H2O2* dissociation to OOH* + H* on O/Rh(111) with 11.9 O atoms/nm², 1.01 nm² surface supercell; rev-vdW-DF2 (remark: this method missed its lab check on clean surfaces' barriers; the clean surface's value is doubtful); transition-state destabilization relative to the clean surface, both energies referenced to the gas (positive = less stable): 0.66 eV
*MoOF4 → *MoF4 + *O on CO*-precovered Mo(110), 10.7 CO* nm⁻², 1.12 nm² surface supercell; rev-vdW-DF2 (remark: this method missed its lab check on clean surfaces' barriers; the barrier may be far too high, as the path may not begin at the reactant's lowest pose; the saddle has no imaginary mode on a rigid slab; it binds differently on the clean surface); transition-state destabilization relative to the clean surface, both energies referenced to the gas (positive = less stable): 3.20 eV
reaction Si2H6* → 2 SiH3* on Si-terminated CoSi2(111) precovered with 3.4 (EtCp) per nm², 1.49 nm² surface supercell; rev-vdW-DF2 (remark: this method missed its lab check on clean surfaces' barriers; the layer has a lower arrangement that the search missed; DFT didn't follow the whole path; the clean surface's cell may differ in width); transition-state destabilization relative to the clean surface, both energies referenced to the gas (positive = less stable): 1.29 eV
surface reaction TaI5* → TaI4* + I* on silicon-terminated TaSi2(10-12) precovered with 6.5 CH3/nm², 1.53 nm² surface supercell; RPBE//rev-vdW-DF2 (remark: the surface itself rearranges; the clean surface was searched harder than the layer; it binds differently on the clean surface; the clean surface's value is doubtful); transition-state destabilization relative to the clean surface, both energies referenced to the gas (positive = less stable): 1.26 eV